First-principles data

ordered CuGaTe1.5Se0.5 (C2) by hybrid DFT (HSE06) (remark: doubtful: it includes the strain energy of another functional's geometry) → mixing energy relative to CuGaSe2 and CuGaTe2 in the I-42d structure 11.08 meV per atom